Calculated properties

* clean Ru(0001) surface, surface Ru atom (bonded to H and 9 Ru; level with the adsorbate-free surface's top heavy atom; one of 4 alike) beside reacted SiH4 (split into SiH (on Ru) and 3 × H (on Ru)), areal coverage of 0.99 per square nanometer: r2SCAN+rVV10 (remark: other products may be lower) Ru–H bond length 1.95 angstrom, minimum Ru–Ru bond length 2.57 angstrom, maximum Ru–Ru bond length 2.72 angstrom